Simulation summary

DFT-r2SCAN gives cubic intermetallic RuPtAl₂ (space group Fm-3m) an interband ε2 (3 eV) of 9.2 and an interband ε2 (5 eV) of 7.6.

DFT-r2SCAN gives tetragonal intermetallic CrRuPt₂ (space group P4/mmm) a states at the Fermi level per eV per atom of its element (Cr 3d) of 0.98, a states at the Fermi level per eV per atom of its element (Ru 4d) of 1.54 and a states at the Fermi level per eV per atom of its element (Pt 5d) of 0.66.

DFT-r2SCAN predicts that rhombohedral Gd₂AuAl₆Si₄ (gadolinium gold aluminum silicide) (space group R-3m) has an absorption of a small sphere in water (400 to 700 nm) of 12 μm²/μm³ and an absorption of a small sphere in water (700 to 1350 nm) of 5.9 μm²/μm³.

r2SCAN+U gives O3-NaCrO₂ (space group R-3m) an elastic constant (C11) of 306 GPa, an elastic constant (C12) of 75.6 GPa, an elastic constant (C13) of 63.2 GPa, an elastic constant (C33) of 226 GPa, an elastic constant (C44) of 73.8 GPa and an elastic constant (C14) of 17.3 GPa.